First-principles data

F on O's site in amorphous In-Ga-Zn oxide (In:Ga:Zn = 5:1:6), charge +1, as a fluoride ion, with F bonded to Ga at 1.86 Å, Zn at 2.01 Å / r2SCAN (remark: a learned potential made the glass) / highest harmonic LVM wavenumber of the defect in a rigid host 479 cm^-1 / net atomic charge of that F from Bader analysis -0.79 e
the reaction Ni(CH2CHCH2)2(g) + 2/3 Si3H8(g) → NiSi2(s) + 2 CH3CHCH2(g) + 5/3 H2(g) / rev-vdW-DF2 (remark: this method missed its lab check, putting depositions too far uphill) / electronic contribution to the reaction energy -3.19 eV / reaction Gibbs energy at 200 °C with all gaseous species at partial pressures of 1 bar -4.23 eV / reaction Gibbs energy at 300 °C with all gaseous species at partial pressures of 1 bar -4.46 eV / reaction Gibbs energy at 400 °C with all gaseous species at partial pressures of 1 bar -4.69 eV
non-crystalline InGaZnO₄, Zn atom (with a share of the trapped electrons; neighbours O at 2.02, 2.05 and 2.08 Å; nearest metal Ga at 2.50 Å; 1.48 Å from the defect) at an O vacancy (charge 0; the missing O was bonded to 1 Ga and 2 Zn; nearest metals Ga at 1.5 Å, Zn at 1.5 Å, Zn at 2.2 Å, Ga at 3.2 Å and Ga at 3.6 Å) / HSE06 ΔSCF on r2SCAN geometries (remark: not checked against measurements; a learned potential made the glass) / Zn 2p core-level shift (CLS) from the mean Zn binding energy in the pristine film 0.02 eV
gaseous Co(CO)(NO)⁻, doublet, anion of: carbonyl(nitrosyl)cobalt / ωB97X-D3(BJ) / zero-point energy 0.379 eV / lowest harmonic vibrational frequency 64 cm^-1 / max. harmonic vib. freq. 1931 cm^-1
a free-standing (100) film of 6 cation layers cut from cubic (fluorite, Fm-3m) CeO2, with 3 H2O taken up on each face per 29 Å² cell / HSE06 on r2SCAN+rVV10 geometries (remark: not checked against measurements; some molecules are loosely bound and turn easily; sensitive to the arrangement of H; the k-mesh can miss a band edge) / ionization potential (IP) at the face with the higher vacuum level 7.79 eV / ionization energy of the surface with the lower vacuum level 7.50 eV / electron affinity χ on the side with the higher vacuum level 4.23 eV / electron affinity (EA) on the lower-vacuum-level side 3.95 eV / calculated E_gap (counting any surface states) 3.55 eV
reaction P(CF₃)₂(g) + e⁻ → P(CF₃)(g) + CF₃⁻(g) / PBE0-D3(BJ)//ωB97X-D3(BJ) (remark: not checked against measurements) / E_th (thermochemical, 0 K) 1.17 eV
an isolated pair of neutral O and Ne atoms, lowest electronic state found, relative to the separate atoms / scalar-relativistic ωB97M-V (remark: not checked against measurements) / interatomic potential at 1.3 Å 4.559 eV / interatomic potential at 1.4 Å 3.573 eV / interatomic potential at 1.5 Å 3.013 eV / interatomic potential at 1.6 Å 2.030 eV / interatomic potential at 1.8 Å 0.845 eV / interatomic potential at 2 Å 0.338 eV
monoclinic HfO2 (space group P21/c), N on O's site, on the O site with 3 Hf neighbours at a mean 2.08 Å, net spin 0 μB at charge +3 and 1 μB at charge +2, in a metastable form at charge +2 / HSE06 (remark: one charge is never the lowest (negative U); a lower electronic state was found; one vibration describes it poorly; such values missed their lab check) / Huang–Rhys factor in charge state +3, starting from the geometry of charge state +2 29 / effective phonon energy ħΩ in charge state +3, along the +3/+2 configuration coordinate 63 meV / Huang–Rhys factor in charge state +2, starting from the geometry of charge state +3 120 / effective phonon energy ħΩ in charge state +2, along the +3/+2 configuration coordinate 32 meV
polar orthorhombic (Pca21) Hf0.5Zr0.5O2 with Ca on 6.25% of the cation sites and compensating vacancies on 3.12% of the O sites, (111) film at -2% biaxial strain, one quasi-random Hf15Zr15Ca2O62 cell / r2SCAN+rVV10 (remark: not checked against measurements) / cell parameter a 5.211 Å / cell parameter b 5.012 Å / cell length c 5.078 Å
gaseous WO, name: tungsten monoxide / r2SCAN-D4//ωB97X-D3(BJ) (remark: not checked against measurements; includes a large, rough spin-orbit shift; a ground state's spin is unsure) / vertical EA 1.07 eV / adiabatic electron affinity (EA_a) 1.16 eV
Ir (fcc) sigma-3 (111)[11̄0] symmetric tilt grain boundary containing H, one segregated atom for every 0.77 nm² of boundary / RPBE (remark: only its sign in r2SCAN was checked against measurements) / Rice-Wang strengthening energy per solute atom (positive = strengthening, negative = embrittling), solute left at its as-cleaved site -1.38 eV
the reaction SiI3N(C(CH3)(NCH3))(CH3)* → Me-amd* + SiI3* on Ni-terminated δ-Ni2Si(100) (axes b < a < c), Me-amd: N,N'-dimethylacetamidinate / RPBE//rev-vdW-DF2 (remark: not checked against measurements; a lower, chelated state may have been missed) / ΔE_r (each adsorbed species calculated separately) -1.62 eV
In-Ga-O in the amorphous phase (In:Ga at. ratio 1:5), Ga atom (bonded to 4 O at 1.82 to 1.87 Å) (the lower in coupling of 2 such), quenched structure 2, no defects / HSE06 on r2SCAN geometries (remark: such values missed their lab check; a learned potential made the glass) / NQCC C_Q for Ga-71 12.9 MHz
reaction MoCp(CO)2(NO)* → MoCp(CO)2* + NO* on Mo(110) precovered with 11.4 H per nm², surface cell area 1.75 nm² / r2SCAN+rVV10//rev-vdW-DF2 (remark: the same calculation in rev-vdW-DF2 missed its lab check on clean surfaces' barriers; an adsorbed state may be short-lived; only an estimate, as no saddle converged) / forward activation barrier from the adsorbed reactant 0.67 eV
HfRuSi (space group Ima2), relaxed using the r2SCAN functional, c the shortest axis and b the longest / r2SCAN with spin–orbit coupling / a-axis ρ₀λ figure of merit in the constant-mean-free-path approximation 14.4 ×10⁻¹⁶ Ω m² / resistivity–mean free path product for transport along b, constant-λ approximation 78.0 ×10⁻¹⁶ Ω m² / c-axis ρ₀λ figure of merit in the constant-mean-free-path approximation 61.5 ×10⁻¹⁶ Ω m² / ρ×λ figure of merit (constant mean free path, from the isotropic average of the conductivity tensor) 30.4 ×10⁻¹⁶ Ω m²
Cu self-diffusion along the coincidence interface of Cu(001) with TiN(001), 13:9 surface unit cells, twist angle 33.7°, in-plane strain in TiN of 1.5% and 1.5% / RPBE (remark: the same calculation in r2SCAN missed its lab check; an idealized interface) / copper vacancy migration barrier in the [110] direction 0.43 eV / copper vacancy migration barrier in the [1̄10] direction 0.43 eV / E_m^SIA along [110] for Cu 0.57 eV / E_m^SIA along [1̄10] for Cu 0.57 eV
bare Ru(0001), reaction Ru(EtCp)2 → C14H17Ru* + H* (by C-H scission; Ru(EtCp)2 = bis(ethylcyclopentadienyl)ruthenium) at a full inhibitor layer of hexamethyldisilazane (bound by SiMe3(NHSiMe3) → Si2C6H18N* + ½ H2; 1.9 per nm²), less one molecule per cell,, 1.57 nm² cell / optB88-vdW//r2SCAN+rVV10 (remark: not checked against measurements; other bonds change too) / energy of the adsorbed products relative to the separated reactants -1.48 eV
a-InGaZnO (In:Ga:Zn = 4:2:3), Zn atom (bonded to 3 O at 1.80 to 1.97 Å), quenched structure 1, no defects / r2SCAN with semicore states (remark: such values missed their lab check; a learned potential made the glass) / C_Q(⁶⁷Zn) 52.2 MHz
Si0.5Ge0.5(100), with OH on each dimer's Si and H on its Ge, on alternate sides of the row, band of the Ge-H stretch of GeH bonded to Ge and two Si (mixed with the Ge-H stretch of GeH bonded to two Ge and Si; 2 modes per cell), cell area 1.2 nm² / r2SCAN+rVV10 (remark: one random arrangement of the alloy) / harmonic vibrational frequency of the band's lowest mode 2035 cm^-1 / highest harmonic frequency in the band 2047 cm^-1
Cu₂O(100) slab with 5.6 bridge-bonded OH per nm² (native Cu oxide model), acetylacetone (enol) adsorbed, 1.43 nm² supercell / transition-state theory on rev-vdW-DF2//r2SCAN+rVV10 (remark: not checked against measurements) / Arrhenius activation energy E_a,des for desorption of the intact molecule, T = 250 °C 0.65 eV / log10 of the molecular desorption rate constant in s⁻¹ at 150 °C 10.0 / log10 of the molecular desorption rate constant in s⁻¹ at 250 °C 11.5 / log10 of the molecular desorption rate constant in s⁻¹ at 350 °C 12.5
amorphous WO₃ with 4.1 OH/nm² (model of the native oxide on W), bis(ethylcyclopentadienyl)ruthenium adsorbed on a full inhibitor layer of trimethoxy(propyl)silane (bound by Si(nPr)(OMe)3 + H* → SiC5H13O2* + CH4O; 2.0 per nm²), less one molecule per cell,, 1.46 nm² slab cell, gas phase at 10 Pa / transition-state theory on rev-vdW-DF2//r2SCAN+rVV10 (remark: not checked against measurements; one patch of a glass that a learned potential made; with estimated vibrations) / log10 of the equilibrium fractional coverage by the intact molecule at 250 °C, ignoring reactions -5.6
2H-WSe₂:P (P63/mmc, 6.25% Se-site substitution, [P] = 2.0×10²¹ cm⁻³), bulk layered material, ordered neutral dopants, lattice constants fixed at pristine r2SCAN+rVV10 values, SOC neglected / TASK on r2SCAN+rVV10 geometries (remark: not checked against measurements) / free holes per dopant 1
the aqueous equilibrium CH4S ⇌ CH3S⁻ + H⁺, ligand, in any protonation state: methanethiolate / LC-ωPBE-D3(BJ)/SMD//B3LYP-D4 with no outer waters and a literature proton hydration energy (remark: the same calculation in ωB97M-V/SMD missed its lab check; the method's mean absolute error on like measurements is 3.8 log units) / pK_a at 25 °C 23.1
gaseous chlorodimethylgallium (GaMe2Cl), C atom (bonded to 3 H and Ga; one of 2 alike), isolated molecular species / HSE06 ΔSCF on r2SCAN+rVV10 geometries (remark: its lab check passed, but lacked some of these elements) / C 1s core-electron binding energy (CEBE) relative to vacuum after calibration to a single measured line 290.25 eV / shift in C 1s core ionisation energy relative to carbon attached to 4 H in CH₄ gas -0.59 eV